We ran r2SCAN+rVV10 on a shorted capacitor of tetragonal (P4mm) BaTiO3 (001) between Pt(001) electrodes (17 cation planes thick, ending in BaO, fcc Pt strained to fit the film, abrupt single-domain model, with La in place of all the outermost cations at its top interface, polarized away from the top interface, reached by spontaneous reversal from the opposite polarity, planes counted from the interface that the polarization points away from) (remark: not checked against measurements) and found that its N(EF) in cation plane 13 is 2.6e-06 per eV per cation, its N(EF) in cation plane 14 is 0.00066 per eV per cation, its N(EF) in cation plane 15 is 0.00014 per eV per cation, its N(EF) in cation plane 16 is 0.0093 per eV per cation and its N(EF) in cation plane 17 is 0.011 per eV per cation.